Compound & System & Method & Remark & E_ads for reactive adsorption from the gas phase (negative if exothermic) [eV] \\
\hline
Si2Cl6 adsorbed on the clean C54 TiSi2(001) surface & coverage 0.64 per nm², reacted: split into Si2Cl2 (on Si and Ti), 3 × Cl (on Ti) and Cl (on Si and Ti), 4 Si-Cl bonds opened & r²SCAN+rVV10 & not checked against measurements; the thin slab distorts; the surface is metastable, as it has a lower form; other products may be lower & -4.80 \\
Ta(NMe2)5 adsorbed on amorphous SiO2 with 4.1 OH per nm² & coverage 0.69 per nm², reacted: TaC10H31N5 (with H from the surface, on O) & rev-vdW-DF2//r²SCAN+rVV10 & the same calculation in r2SCAN+rVV10 missed its lab check; one small patch, and a learned potential made the glass; the surface is metastable, as it has a lower form; other products may be lower & -1.89 \\
O adsorbed on Ge(100)-(2×1):H, one H per dimer atom & coverage 0.78 per nm², reacted: OH (with H from the surface, on Ge) & HSE06-D3//r²SCAN+rVV10 & not checked against measurements; other products may be lower & -5.22 \\
InMe3 adsorbed on amorphous Si3N4 with 4.3 NH2 and 4.3 NH per nm² & coverage 0.86 per nm², reacted: split into InC2H6 (on N) and CH3 (on Si), 1 In-C bond opened & HSE06-D3//r²SCAN+rVV10 & not checked against measurements; one small patch, and a learned potential made the glass; the surface is metastable, as it has a lower form; other products may be lower & -2.53 \\
InMe3 adsorbed on bare bixbyite In2O3(111) & coverage 0.56 per nm², reacted: split into InC2H6 (on O) and CH3 (on O), 1 In-C bond opened & RPBE-D3//r²SCAN+rVV10 & not checked against measurements; electrons probably enter the slab's conduction band, so it's sensitive to the cell and method; other products may be lower & -2.08 \\
SF4 adsorbate on non-crystalline Al2O3 with an areal density of 7.2 OH groups per nm² & coverage 0.90 per nm², reacted: split into SOF2 (with O from the surface, unbound), HF (with H from the surface, unbound) and F (on Al), 2 S-F bonds opened & RPBE-D3//r²SCAN+rVV10 & not checked against measurements; one small patch, and a learned potential made the glass; the surface is metastable, as it has a lower form; other products may be lower & -2.82 \\
SiBr4 adsorbed on bare Ru(0001) & coverage 0.99 per nm², reacted: split into SiBr (on Ru) and 3 × Br (on Ru), 3 Br-Si bonds opened & rev-vdW-DF2 & the same calculation in r2SCAN+rVV10 missed its lab check; other products may be lower & -5.88 \\
SiH(NMe2)3 adsorbed on bare rutile SnO2(110) & coverage 0.78 per nm², reacted: split into SiC6H18N3 (on O and Sn) and H (on O), 1 Si-H bond opened & rev-vdW-DF2//r²SCAN+rVV10 & not checked against measurements; electrons probably enter the slab's conduction band, so it's sensitive to the cell and method; depends on the slab's thickness; other products may be lower & -4.43 \\
Si2Cl6 adsorbate on a clean InP(110) substrate & coverage 0.68 per nm², reacted: split into Si2Cl5 (on P) and Cl (on In), 1 Si-Cl bond opened & RPBE-D3//r²SCAN+rVV10 & the same calculation in r2SCAN+rVV10 missed its lab check; other products may be lower & -1.44 \\
B2H6 adsorbate on a clean NiAl(110) substrate & coverage 1.08 per nm², reacted: split into B2H5 (on Al and Ni) and H (on Ni), 2 B-H bonds opened & r²SCAN+rVV10 & this method missed its lab check; other products may be lower & -1.61 \\
F2 adsorbed on silicon (100)-(2×1) with one OH and one H on every dimer, the OH groups lined up on the same side of the row & coverage 0.85 per nm², reacted: split into 2 × F (on Si), 1 F-F bond opened & ωB97M-V//r²SCAN+rVV10 & not checked against measurements & -8.30 \\
HfI4 on a TiN(111) slab whose next N layer is fully exchanged for O & coverage 1.08 per nm², reacted: split into HfI3 (on O and Ti) and I (on Ti), 1 Hf-I bond opened & vdW-DF2 & not checked against measurements; an idealized termination; other products may be lower & -1.79 \\
SiCl4 on the pristine TiO2-terminated (001) surface of tetragonal SrTiO3 & coverage 0.83 per nm², reacted: split into SiCl2 (on O and Ti) and 2 × Cl (on Ti), 2 Si-Cl bonds opened & rev-vdW-DF2//r²SCAN+rVV10 & not checked against measurements; the real surface's reconstruction is left out; other products may be lower & -2.95 \\
RuO4 on H-terminated 4H-SiC(0001), all top-layer Si dangling bonds capped by H & coverage 1.02 per nm², reacted: split into RuO (on C and Si) and 3 × OH (with H from the surface, on Si), 3 Ru-O bonds opened & HSE06-D3//r²SCAN+rVV10 & not checked against measurements; other products may be lower & -6.05 \\
B2H6/(2×2)-O/Ir(111) with a quarter monolayer of fcc-site O & coverage 0.98 per nm², reacted: split into B2H4 (on Ir and O) and 2 × H (on Ir), 2 B-H bonds opened & r²SCAN+rVV10 & not checked against measurements; other products may be lower & -2.37 \\
Cl2(ads) on clean Cu(111) & coverage 1.14 per nm², reacted: split into 2 × Cl (on Cu), 1 Cl-Cl bond opened & vdW-DF2 & the same calculation in r2SCAN+rVV10 missed its lab check & -3.54 \\
CF2 on fluorinated anatase TiO2(101), 5.2 terminal + 5.2 bridging F per nm² & coverage 0.86 per nm², reacted: CF3 (with F from the surface, on Ti) & RPBE-D3//r²SCAN+rVV10 & not checked against measurements; other products may be lower & -0.33 \\
hexafluorobutadiene adsorbed on bare AlN(10-10) & coverage 1.08 per nm², reacted: split into 3 × F (on Al) and C4F3 (on Al and N), 3 C-F bonds opened & r²SCAN+rVV10 & not checked against measurements; other products may be lower & -9.69 \\
SiH4 on the bare, symmetric-dimer (2×1)-reconstructed diamond(100) surface & coverage 0.99 per nm², reacted: split into SiH3 (on C) and H (on C), 1 Si-H bond opened & HSE06-D3//r²SCAN+rVV10 & the same calculation in r2SCAN+rVV10 missed its lab check; other products may be lower & -4.11 \\
acetic acid adsorbed on bare bixbyite Y2O3(111) & coverage 0.52 per nm², reacted: split into C2H3O2 (on Y) and H (on O), 1 O-H bond opened & HSE06-D3//r²SCAN+rVV10 & other products may be lower & -3.46 \\
AlMe3 adsorbed on GaN(0001), with three Cl for every four top Ga atoms & coverage 0.95 per nm², reacted: split into AlC2H6Cl (with Cl from the surface, unbound) and CH3 (on Ga), 1 Al-C bond opened & HSE06-D3//r²SCAN+rVV10 & not checked against measurements; the slab has an unscreened polarization field; counts from the monomer, though the vapour can be largely dimers; other products may be lower & -1.17 \\
SiH2I2(ads) on clean Co(0001) & coverage 1.19 per nm², reacted: split into SiH (on Co), H (on Co) and 2 × I (on Co), 1 Si-H and 2 I-Si bonds opened & rev-vdW-DF2 & the same calculation in r2SCAN+rVV10 missed its lab check; other products may be lower & -4.19 \\
SiMeCl3 adsorbed on bare Mo(110) & coverage 0.89 per nm², reacted: split into SiCH3 (on Mo) and 3 × Cl (on Mo), 3 Si-Cl bonds opened & r²SCAN+rVV10 & this method missed its lab check; other products may be lower & -5.76 \\
SiCl4 on the fluorinated β-Ga2O3(010) surface carrying 2.9 terminal and 8.7 bridging F atoms per nm² & coverage 0.73 per nm², reacted: split into SiCl3 (on F) and Cl (on Ga), 1 Si-Cl bond opened & r²SCAN+rVV10 & not checked against measurements; the surface is metastable, as it has a lower form; other products may be lower & -1.49 \\